Calculated properties

According to DFT (r2SCAN), GaPO<sub>2</sub>S<sub>2</sub> in C2, #5 has an energy spacing of the two uppermost valence bands of 1.25 eV.
At the DFT (r2SCAN) level, AgAl<sub>2</sub> intermetallic in P-3m1, #164 shows an interband contribution to ε<sub>2</sub> at 0.5 eV of 85, an interband contribution to ε<sub>2</sub> at 0.75 eV of 64, an interband contribution to ε<sub>2</sub> at 1 eV of 43, an interband contribution to ε<sub>2</sub> at 1.25 eV of 45, an interband contribution to ε<sub>2</sub> at 1.5 eV of 47 and an interband contribution to ε<sub>2</sub> at 2 eV of 24.
According to hybrid DFT (HSE06), thallium barium cerium chloride (Tl<sub>2</sub>BaCeCl<sub>8</sub>) in Pmmm, #47 has a theoretical smallest direct band-gap energy E<sub>g</sub>,dir of 1.12 eV, a theoretical band gap in the presence of spin-orbit coupling of 0.98 eV and a theoretical direct band gap with SOC of 1.00 eV.
According to DFT (r2SCAN), Sc<sub>4</sub>ZnGeC<sub>2</sub> in P-6m2, #187 has a m(Zn) of 0.19 μB.
At the r2SCAN+SOC level, YOBr in P4/nmm, #129 shows a spin-orbit splitting energy Δ<sub>0</sub> of the valence band of 0.37 eV, a valence-band spin splitting Δ<sub>v</sub> of 0.00 meV, a valence-band spin-splitting strength α<sub>v</sub> of 0.00 eV Å, a conduction-band spin splitting of 0.00 meV and a spin-splitting parameter α of the conduction band of 0.00 eV Å.
According to DFT (r2SCAN), Zr<sub>6</sub>CoSn<sub>2</sub> intermetallic in P-62m, #189 has an average QTAIM atomic volume of Zr of 18.3 Å^3, an average QTAIM atomic volume of Co of 22.2 Å^3 and an average QTAIM atomic volume of Sn of 30.2 Å^3.
At the DFT (r2SCAN) level, lanthanum silver silicide (LaAg<sub>3</sub>Si<sub>2</sub>) in C2/m, #12 shows a real relative permittivity (n² − k²) at 633 nm of 2.5 and a dielectric loss factor ε″ at 633 nm wavelength of 15.
At the DFT (r2SCAN) level, scandium cobalt arsenide (Sc<sub>3</sub>CoAs<sub>2</sub>) in Pnma, #62 shows an average Bader charge of Sc of 1.50 e, an average Bader charge of Co of -1.09 e and an average Bader charge of As of -1.70 e.
According to r2SCAN+rVV10, mitrofanovite Pt<sub>3</sub>Te<sub>4</sub> has an interband contribution to ε<sub>2</sub> at 3 eV of 8.4 and an interband contribution to ε<sub>2</sub> at 5 eV of 6.8.
At the r2SCAN+rVV10 level, C18H26N2Se2Sn in C2 shows a zz component of the N electric-field-gradient tensor in its principal axis system of -7.77 ×10²¹ V/m², an EFG asymmetry (N) of 0.04, a N quadrupolar coupling constant C<sub>Q</sub> (absolute value) of 3.84 MHz, a highest N NQR frequency of 2.91 MHz, a zz component of the Sn electric-field-gradient tensor in its principal axis system of -33.6 ×10²¹ V/m² and an EFG asymmetry (Sn) of 0.44.
According to DFT (r2SCAN), BaAu<sub>2</sub>In<sub>2</sub> intermetallic in C2/m, #12 has an Au–In nearest-neighbor distance of 2.80 Å and a Ba–Au nearest-neighbor distance of 3.44 Å.
At the DFT (r2SCAN) level, ZrRhZnAl in F-43m shows an average Bader charge of Zr of 1.48 e, an average Bader charge of Rh of -2.15 e, an average Bader charge of Zn of -0.49 e and an average Bader charge of Al of 1.16 e.